We ran LC-ωPBE-D3(BJ)/SMD//B3LYP-D4 with no outer waters on the aqueous equilibrium [Sn(OH)4(H2O)2] + C5H8O2 ⇌ [Sn(C5H7O2)(OH)3(H2O)] + 2 H2O (ligand, in any protonation state: acetylacetonate) (remark: not checked against measurements, and ωB97M-V/SMD's mean absolute error on binding constants is 8.1 log units) and found that its log K at 25 °C is 4.2.

We ran LC-ωPBE-D3(BJ)/SMD//B3LYP-D4 with no outer waters on the aqueous ligand substitution [WO2(OH)2(H2O)2] + C2H4O2 → [WO2(C2H4O2)(OH)2(H2O)] + H2O (ligand, in any protonation state: acetate) (remark: not checked against measurements, and ωB97M-V/SMD's mean absolute error on binding constants is 8.1 log units) and found that its log K at 25 °C is 0.3.

When the aqueous ligand substitution [CrO2(OH)2] + H4SiO4 → [CrO2(H3SiO4)(OH)] + H2O (ligand, in any protonation state: silicate) is calculated with PBE0-D3(BJ)/SMD//B3LYP-D4 with no outer waters (remark: not checked against measurements, and ωB97M-V/SMD's mean absolute error on binding constants is 8.1 log units), the log K at 25 °C is -0.9.

When the exchange reaction H3PO4 + [Sb(OH)4]⁻ ⇌ H2O + [Sb(HPO4)(OH)2(H2O)]⁻ in aq. solution (ligand, in any protonation state: phosphate) is calculated with ωB97M-V/C-PCM//B3LYP-D4 with no outer waters (remark: not checked against measurements, and ωB97M-V/SMD's mean absolute error on binding constants is 8.1 log units), the log K at 25 °C is 12.9.

We ran ωB97M-V/C-PCM//B3LYP-D4 with no outer waters on [MoO4]²⁻(aq) + C2H2O4(aq) ⇌ [MoO3(C2O4)]²⁻(aq) + H2O (ligand, in any protonation state: oxalate) (remark: not checked against measurements, and ωB97M-V/SMD's mean absolute error on binding constants is 8.1 log units) and found that its log K at 25 °C is 16.7.

We ran r²SCAN-D4/SMD//B3LYP-D4 with no outer waters and a literature proton hydration energy on the equilibrium in water between reactants [SbCl2(OH)2]⁻ + Cl⁻ + H⁺ and products [SbCl3(OH)]⁻ + H2O (remark: not checked against measurements, and ωB97M-V/SMD's mean absolute error on binding constants is 8.1 log units) and found that its log K at 25 °C is 8.6.

We ran ωB97M-V/C-PCM//B3LYP-D4 with no outer waters on the aqueous equilibrium [B(OH)4]⁻ + C2H5NO2 ⇌ [B(C2H4NO2)(OH)3]⁻ + H2O (ligand, in any protonation state: glycinate) (remark: not checked against measurements, and ωB97M-V/SMD's mean absolute error on binding constants is 8.1 log units) and found that its log K at 25 °C is 3.1.

When the aqueous equilibrium [TaO(OH)3(H2O)2] + C2H4O2 ⇌ [Ta(C2H3O2)(OH)4(H2O)] + H2O (ligand, in any protonation state: acetate) is calculated with ωB97M-V/SMD//B3LYP-D4 with no outer waters (remark: not checked against measurements, and ωB97M-V/SMD's mean absolute error on binding constants is 8.1 log units), the log K at 25 °C is 4.5 and the standard Gibbs free energy of reaction at 25 °C is -25.5 kJ/mol.

When the complexation reaction [MoO2(OH)2(H2O)] + H3PO4 → [MoO2(H2PO4)(OH)(H2O)2] in water (ligand, in any protonation state: phosphate) is calculated with ωB97M-V/SMD//B3LYP-D4 with 12 explicit outer waters (remark: not checked against measurements, and ωB97M-V/SMD's mean absolute error on binding constants is 1.8 log units), the log K at 25 °C is 2.9 and the standard Gibbs free energy of reaction at 25 °C is -16.4 kJ/mol.

When the aqueous ligand substitution [NbO(OH)3(H2O)2] + H4SiO4 → [NbO(H3SiO4)(OH)2(H2O)2] + H2O (ligand, in any protonation state: silicate) is calculated with ωB97M-V/SMD//B3LYP-D4 with no outer waters (remark: not checked against measurements, and ωB97M-V/SMD's mean absolute error on binding constants is 8.1 log units), the log K at 25 °C is 2.9 and the standard Gibbs free energy of reaction at 25 °C is -16.6 kJ/mol.

We ran ωB97M-V/C-PCM//B3LYP-D4 with no outer waters on the aqueous equilibrium [Sn(OH)4(H2O)2] + C2H8O7P2 ⇌ [Sn(C2H6O7P2)(OH)2(H2O)2] + 2 H2O (ligand, in any protonation state: 1-hydroxyethane-1,1-diphosphonate) (remark: not checked against measurements, and ωB97M-V/SMD's mean absolute error on binding constants is 8.1 log units) and found that its log K at 25 °C is 15.2.

We ran r²SCAN-D4/SMD//B3LYP-D4 with 12 explicit outer waters on the aqueous ligand substitution [Si(OH)4] + C3H6O3 → [Si(C3H5O3)(OH)3] + H2O (ligand, in any protonation state: L-lactate) (remark: not checked against measurements, and ωB97M-V/SMD's mean absolute error on binding constants is 1.8 log units) and found that its log K at 25 °C is -2.5.

When the aqueous equilibrium [NbO(OH)3(H2O)2] + C2H5NO2 ⇌ [NbO(C2H4NO2)(OH)2(H2O)] + 2 H2O (ligand, in any protonation state: glycinate) is calculated with PBE0-D3(BJ)/SMD//B3LYP-D4 with no outer waters (remark: not checked against measurements, and ωB97M-V/SMD's mean absolute error on binding constants is 8.1 log units), the log K at 25 °C is 7.4.

We ran ωB97M-V/SMD//B3LYP-D4 with 12 explicit outer waters on the aqueous equilibrium [TeO(OH)5]⁻ + H4SiO4 ⇌ [TeO(H3SiO4)(OH)4]⁻ + H2O (ligand, in any protonation state: silicate) (remark: not checked against measurements, and ωB97M-V/SMD's mean absolute error on binding constants is 1.8 log units) and found that its log K at 25 °C is -2.5 and its standard Gibbs free energy of reaction at 25 °C is 14.5 kJ/mol.

When the aqueous ligand substitution [Si(OH)4] + C4H6O5 → [Si(C4H4O5)(OH)2(H2O)] + H2O (ligand, in any protonation state: L-malate) is calculated with PBE0-D3(BJ)/SMD//B3LYP-D4 with no outer waters (remark: not checked against measurements, and ωB97M-V/SMD's mean absolute error on binding constants is 8.1 log units), the log K at 25 °C is -4.7.

We ran ωB97M-V/SMD//B3LYP-D4 with 12 explicit outer waters plus a DLPNO-CCSD(T) correction found without them on the aqueous ligand substitution [B(OH)3] + C6H6O2 → [B(C6H5O2)(OH)2] + H2O (ligand, in any protonation state: catecholate) (remark: not checked against measurements, and ωB97M-V/SMD's mean absolute error on binding constants is 1.8 log units) and found that its log K at 25 °C is -1.7.

When the aqueous equilibrium [SbF5(OH)]⁻ + HF ⇌ [SbF6]⁻ + H2O is calculated with r²SCAN-D4/SMD//B3LYP-D4 with no outer waters (remark: not checked against measurements, and ωB97M-V/SMD's mean absolute error on binding constants is 8.1 log units), the log K at 25 °C is 3.6.

When the aqueous equilibrium [VOF(OH)2] + HF + H2O ⇌ [VOF2(OH)(H2O)2] is calculated with ωB97M-V/C-PCM//B3LYP-D4 with no outer waters (remark: not checked against measurements, and ωB97M-V/SMD's mean absolute error on binding constants is 8.1 log units), the log K at 25 °C is 2.8.

When the aqueous equilibrium [Ti(OH)4(H2O)2] + C4H6O4 ⇌ [Ti(C4H5O4)(OH)3(H2O)] + 2 H2O (ligand, in any protonation state: succinate) is calculated with ωB97M-V/SMD//B3LYP-D4 with 12 explicit outer waters plus a DLPNO-CCSD(T) correction found without them (remark: not checked against measurements, and ωB97M-V/SMD's mean absolute error on binding constants is 1.8 log units), the log K at 25 °C is 6.8.

When the aqueous equilibrium [TeF(OH)3(H2O)] + HF ⇌ [TeF2(OH)2(H2O)] + H2O is calculated with r²SCAN-D4/SMD//B3LYP-D4 with 12 explicit outer waters (remark: not checked against measurements, and ωB97M-V/SMD's mean absolute error on binding constants is 1.8 log units), the log K at 25 °C is 2.5.

When the reaction [Zr(OH)2(H2O)6]²⁺ + NH2OH ⇌ [Zr(NH2O)(OH)(H2O)5]²⁺ + 2 H2O in aqueous solution (ligand, in any protonation state: hydroxylamine) is calculated with PBE0-D3(BJ)/SMD//B3LYP-D4 with no outer waters (remark: not checked against measurements, and ωB97M-V/SMD's mean absolute error on binding constants is 8.1 log units), the log K at 25 °C is 9.3.

When ligand substitution in aqueous medium ([Ti(OH)4(H2O)2] + C6H13NO4 ⇄ [Ti(C6H11NO4)(OH)2] + 4 H2O) (ligand, in any protonation state: bicinate) is calculated with r²SCAN-D4/SMD//B3LYP-D4 with 12 explicit outer waters (remark: not checked against measurements, and ωB97M-V/SMD's mean absolute error on binding constants is 1.8 log units), the log K at 25 °C is 11.9.

We ran ωB97M-V/SMD//B3LYP-D4 with no outer waters on the aqueous ligand substitution [Sn(OH)4(H2O)2] + HF → [SnF(OH)3(H2O)2] + H2O (remark: not checked against measurements, and ωB97M-V/SMD's mean absolute error on binding constants is 8.1 log units) and found that its log K at 25 °C is 8.4 and its standard Gibbs free energy of reaction at 25 °C is -48.2 kJ/mol.

We ran DLPNO-CCSD(T)/CBS//B3LYP-D4 plus ωB97M-V/SMD solvation with no outer waters on the aqueous equilibrium [B(OH)3] + C6H8O7 ⇌ [B(C6H6O7)(OH)(H2O)] + H2O (ligand, in any protonation state: citrate) (remark: not checked against measurements, and ωB97M-V/SMD's mean absolute error on binding constants is 8.1 log units) and found that its log K at 25 °C is -3.8.

We ran PBE0-D3(BJ)/SMD//B3LYP-D4 with no outer waters on the aqueous equilibrium [WO2(O2)(OH)]⁻ + H2O2 ⇌ [WO(O2)2(OH)(H2O)]⁻ (ligand, in any protonation state: peroxide) (remark: not checked against measurements, and ωB97M-V/SMD's mean absolute error on binding constants is 8.1 log units) and found that its log K at 25 °C is 3.7.

We ran r²SCAN-D4/SMD//B3LYP-D4 with no outer waters on the exchange reaction C6H6O + [MoO3(OH)]⁻ ⇌ H2O + [MoO3(C6H5O)]⁻ in aq. solution (ligand, in any protonation state: phenolate) (remark: not checked against measurements, and ωB97M-V/SMD's mean absolute error on binding constants is 8.1 log units) and found that its log K at 25 °C is -2.1.

When the aqueous equilibrium [ReO3(OH)(H2O)] + Cl⁻ + H⁺ ⇌ [ReO3Cl(H2O)2] is calculated with PBE0-D3(BJ)/SMD//B3LYP-D4 with 12 explicit outer waters (remark: not checked against measurements, and ωB97M-V/SMD's mean absolute error on binding constants is 1.8 log units; a species may have a lower form), the log K at 25 °C is -5.7.

We ran ωB97M-V/SMD//B3LYP-D4 with no outer waters on the aqueous ligand substitution [Zr(OH)4(H2O)2] + CH2O2 → [Zr(CHO2)(OH)3(H2O)2] + H2O (ligand, in any protonation state: formate) (remark: not checked against measurements, and ωB97M-V/SMD's mean absolute error on binding constants is 8.1 log units) and found that its log K at 25 °C is 5.9 and its standard Gibbs free energy of reaction at 25 °C is -33.9 kJ/mol.

When [Sn(OH)6]²⁻(aq) + H2O2(aq) ⇌ [Sn(HO2)(OH)5]²⁻(aq) + H2O (ligand, in any protonation state: peroxide) is calculated with r²SCAN-D4/SMD//B3LYP-D4 with 12 explicit outer waters (remark: not checked against measurements, and ωB97M-V/SMD's mean absolute error on binding constants is 1.8 log units), the log K at 25 °C is 2.7.

When ligand substitution in aqueous medium ([Ti(OH)4(H2O)2] + C5H9NO4 ⇄ [Ti(C5H7NO4)(OH)2(H2O)] + 3 H2O) (ligand, in any protonation state: L-glutamate) is calculated with DLPNO-CCSD(T)/CBS//B3LYP-D4 plus ωB97M-V/SMD solvation with no outer waters (remark: not checked against measurements, and ωB97M-V/SMD's mean absolute error on binding constants is 8.1 log units), the log K at 25 °C is 10.8.

We ran ωB97M-V/SMD//B3LYP-D4 with no outer waters on the reaction [Hf(OH)2(H2O)6]²⁺ + C2H4O2 ⇌ [Hf(C2H3O2)(OH)(H2O)4]²⁺ + 3 H2O in aqueous solution (ligand, in any protonation state: acetate) (remark: not checked against measurements, and ωB97M-V/SMD's mean absolute error on binding constants is 8.1 log units) and found that its log K at 25 °C is 6.3 and its standard Gibbs free energy of reaction at 25 °C is -36.2 kJ/mol.

When [MoO2F3(OH)]²⁻(aq) + HF(aq) ⇌ [MoO2F4]²⁻(aq) + H2O is calculated with ωB97M-V/C-PCM//B3LYP-D4 with no outer waters (remark: not checked against measurements, and ωB97M-V/SMD's mean absolute error on binding constants is 8.1 log units), the log K at 25 °C is 8.5.